Al2MgSe4 [I-42m] by LDA => reciprocal of the direction-averaged inverse hole effective mass 0.905 m_e
Cl2ILi [P6_3/mmc] by PBEsol+D3(BJ) => reciprocal of the direction-averaged inverse hole effective mass 0.775 m_e
KRbSrZn2Se4 [Cm] by GGA-PBEsol => reciprocal of the direction-averaged inverse hole effective mass 0.728 m_e, arithmetic mean of the Voigt and Reuss shear moduli 13.75 GPa, E_VRH 34.48 GPa, isotropic Poisson ratio (VRH) 0.254, longitudinal wave speed cL in a polycrystal 3.108 km s⁻¹
HgNa2S2Se2Si [Fmm2] by r²SCAN (remark: doubtful) => reciprocal of the direction-averaged inverse hole effective mass 1.043 m_e
Ag3Bi2K3 [R-3m] by r2SCAN-L (remark: doubtful) => reciprocal of the direction-averaged inverse hole effective mass 0.577 m_e
C4Si3Ti [P3m1] by GFN1-xTB (tight binding) => reciprocal of the direction-averaged inverse hole effective mass 1.247 m_e, arithmetic mean of the Voigt and Reuss shear moduli 91.34 GPa, E_VRH 236.1 GPa, C11 359.2 GPa, C12 130.8 GPa
CsGeH3 [R3m] by r²SCAN => reciprocal of the direction-averaged inverse hole effective mass 0.478 m_e, arithmetic mean of the Voigt and Reuss shear moduli 3.49 GPa, E_VRH 9.48 GPa, C11 15.18 GPa, C12 9.61 GPa
La4O9Sr3 [R32] by r²SCAN => reciprocal of the direction-averaged inverse hole effective mass 2.496 m_e
N6PSbZn4 [Cm] by mBJ => reciprocal of the direction-averaged inverse hole effective mass 1.052 m_e
CdCu2O8V2Zn [C2/m] by r2SCAN+D3(BJ) => reciprocal of the direction-averaged inverse hole effective mass 1.753 m_e, highest Gamma-point phonon wavenumber of the calculated cell 847.3 cm^-1, mixing enthalpy with respect to Cmcm CuCdVO4 and Cmcm CuZnVO4 0.106 meV atom⁻¹
AlAuSSe [Pma2] by r2SCAN+rVV10+SOC => reciprocal of the direction-averaged inverse hole effective mass 0.313 m_e, mixing enthalpy with respect to Pccm AuAlS2 and Pccm AuAlSe2 1.815 meV atom⁻¹
Au2MgSe4Si [Pmn2_1] by r²SCAN (remark: doubtful) => reciprocal of the direction-averaged inverse hole effective mass 0.615 m_e
Ba2MgO3 [P-3m1] by PBEsol+D3(BJ) => reciprocal of the direction-averaged inverse hole effective mass 0.986 m_e
FrAg3S2 [P-3m1] by r2SCAN+SOC => reciprocal of the direction-averaged inverse hole effective mass 0.637 m_e
Al4As4MgSe [R3m] by LDA => reciprocal of the direction-averaged inverse hole effective mass 0.312 m_e
CdGeLi2S2Te2 [Fmm2] by HSE (remark: doubtful) => reciprocal of the direction-averaged inverse hole effective mass 0.616 m_e
C8GeSi7 [P-4m2] by optB88-vdW => reciprocal of the direction-averaged inverse hole effective mass 0.525 m_e
CdHg2S6Zn3 [Pmm2] by GGA-PBEsol => reciprocal of the direction-averaged inverse hole effective mass 0.229 m_e, arithmetic mean of the Voigt and Reuss shear moduli 23.35 GPa, E_VRH 62.95 GPa, isotropic Poisson ratio (VRH) 0.348, longitudinal wave speed cL in a polycrystal 4.201 km s⁻¹
barium bismuth oxyborate [C2/m] by LDA (remark: doubtful) => reciprocal of the direction-averaged inverse hole effective mass 2.738 m_e
Al2As5B2Ga [Imm2] by BEEF-vdW => reciprocal of the direction-averaged inverse hole effective mass 0.239 m_e
Hg4ZnS3Se2 [R3m] by HSEsol (remark: doubtful: the gap is so narrow that the bands may be inverted) => reciprocal of the direction-averaged inverse hole effective mass 0.108 m_e
BaMgTiSe4 [P4/nbm] by r²SCAN => reciprocal of the direction-averaged inverse hole effective mass 1.145 m_e
Ge2InO7Sc [C2] by GGA-PBEsol => reciprocal of the direction-averaged inverse hole effective mass 1.480 m_e
Hf2O6PbSr [Imm2] by optB86b-vdW => reciprocal of the direction-averaged inverse hole effective mass 1.902 m_e